{"formula": "3C-SiC", "case": "sheared by +5.4% between the [001] and [110] axes", "experiment": "unstrained SiC (3C, F-43m): hole mass 0.45 m_e", "xc": "PBE", "hole mass (harmonic mean over directions) [m_e]": 0.525}
{"formula": "AlB2-type YB₂", "sg": "P6/mmm", "case": "-1.2% isotropic strain within the (0001) plane", "xc": "WC", "density of states within about 0.2 eV of the Fermi level [states/eV per atom]": 0.331, "mean Fermi velocity [10⁵ m/s]": 6.098, "energy relative to the unstrained cell [meV/atom]": 4.422, "mean in-plane stress, positive in tension [GPa]": -4.900}
{"formula": "ordered Ge₀.₅Si₀.₅C", "sg": "R3m", "case": "+2.4% equibiaxial strain in (0001), other strain components zero", "xc": "PBE0@PBE", "computed smallest direct gap [eV]": 3.501}
{"formula": "AgAl3", "sg": "I4/mmm", "xc": "AM05", "volume [Å³/atom]": 16.4}
{"formula": "ZnBeSeTe", "sg": "P3m1", "xc": "r2SCAN", "remark": "doubtful: it includes the strain energy of another functional's geometry", "energy of formation [eV/atom]": -0.67}
{"formula": "alpha-MgH₂", "case": "ε_[110] = +0.5%, uniaxial", "xc": "AM05", "energy relative to the unstrained cell [meV/atom]": 0.079, "uniaxial stress, positive in tension [GPa]": 0.503}
{"formula": "Ru2Ti3", "sg": "I4/mmm", "xc": "PBEsol", "elastic constant C33 [GPa]": 340.6, "elastic constant C44 [GPa]": 91.27, "Drude plasma energy (mean over directions) [eV]": 3.954, "Drude plasma energy (in the basal plane) [eV]": 4.657, "Drude plasma energy (along c) [eV]": 1.882, "resistivity times mean free path, ρλ (mean over directions) [10⁻¹⁶ Ω m²]": 14.21}
{"formula": "B19 IrW", "case": "+1.5% equibiaxial strain in (001), other strain components zero", "xc": "PBEsol", "electron-phonon coupling constant λ": 0.482, "electrons' mean free path at 300 K [nm]": 7.597}